DFT results

CoPd2 (P4/nmm, No. 129)
functional: DFT-r2SCAN
calculated band gap: 0.0 eV

LaOS (Cmce, No. 64)
functional: DFT-r2SCAN
energy of formation: -2.9 eV per atom

Cu2Te4W (P-42c, No. 112)
functional: r2SCAN+rVV10
net moment: 0.0 μB per atom

AgSmTe2 (Pnma, No. 62)
functional: r2SCAN+rVV10
volume: 29 Å³ per atom

CoMnNaO4 (Pmmn, No. 59), (010) surface plane, same orientation, cut at a different position
functional: DFT-r2SCAN
surface energy: 0.7 J/m²

BaMgSbF (P4/nmm)
functional: r2SCAN+rVV10
calculated least direct gap: 1.54 eV

I7Rb3Zr2 (C2/c, No. 15)
functional: DFT-PBEsol
volume: 40 Å³ per atom

Nb2O6Ti (P4_2/mnm, No. 136)
functional: r2SCAN+U
density: 5.36 g/cm³
energy above competing phases: 34 meV/atom
states at Fermi level: 0.18 per eV per atom

KBaZnAlTe4 (I222)
functional: r2SCAN+rVV10
bulk modulus: 33 GPa

Bi4O13Sr3 (R3m, No. 160)
functional: vdW-DF-cx
volume: 17 Å³ per atom

Al2Ga3La3O12 (Ia-3d, No. 230)
functional: DFT-r2SCAN
volume: 12 Å³ per atom

ordered Zr0.25Ti0.75N (Pm-3m, No. 221)
functional: r2SCAN+rVV10
bulk modulus: 286 GPa

Ti5Ge4 (Pnma), (111) surface
functional: DFT-r2SCAN
work function: 4.3 eV

O7Sn3Zn (P6_3, No. 173)
functional: DFT-r2SCAN
net moment: 0.0 μB per atom

α-tetraselenium tetranitride
functional: DFT-HSE06
calculated band gap: 2.7 eV

Ho2PbTe4 (Pnma, No. 62)
functional: DFT-r2SCAN
remark: 4f levels left out
calculated least direct gap: 1.49 eV
calculated band gap with spin-orbit coupling: 0.95 eV

Ba3CaFe5LaO13 (P4/mmm, No. 123), native O interstitial
functional: r2SCAN+U
binding energy of one added O atom: 0.57 eV
volume that one added O atom takes up: -1.0 Å³
change of the cell's net moment with one O atom added: 0.85 μB
size of the change of volume on adding one O atom: 1.0 Å³

As4KRh4Sr (Cmmm, No. 65)
functional: DFT-r2SCAN
volume: 20 Å³ per atom

Au5Rb (P6/mmm, No. 191)
functional: DFT-r2SCAN
bulk modulus: 86 GPa

Ni2SnZr2 (P4/mbm, No. 127), (110) surface plane, ISPIN = 1
functional: DFT-r2SCAN
surface energy: 1.8 J/m²

Al2As2Ca4Se3 (R-3m, No. 166)
functional: DFT-r2SCAN
shear modulus: 40 GPa
Young's modulus: 96 GPa

CuN3S6Ti6 (P-31m, No. 162), (0001) surface plane
functional: DFT-r2SCAN
surface energy: 0.3 J/m²

ThMnB2 (Pnma)
functional: DFT-r2SCAN
volume: 13 Å³ per atom

Mo3Ru (Pm-3n, No. 223), (100) surface plane
functional: DFT-r2SCAN
work function: 4.5 eV